## monoclinic MnFeB [C2/m], (110) face
r2SCAN results
surface energy per unit area: 2.4 J m-2

## orthorhombic Zr3IrS [Cmcm]
r2SCAN results
elongation of the equilibrium morphology: 1.07
flatness of the Wulff construction: 1.19
proportion of the equilibrium particle surface occupied by the dominant facet type: 36 %
area-averaged γ of the equilibrium crystal shape (ECS): 1.543 J m-2
formation energy at a particle size of 5 nm: -0.946 eV/atom
equilibrium crystal shape (ECS) sphericity Ψ: 0.93

## Pb3Ti2O7 [I4/mmm], (001) surface
HSE06, as a correction to r²SCAN+rVV10 results
remark: the crystal distorts in a learned potential
ionization energy I from DFT-HSE06: 5.05 eV
E_vac − EC (HSE06): 2.43 eV

## orthorhombic La3Mg2Ag3In [Amm2]
r2SCAN results
V/N: 26 A^3/atom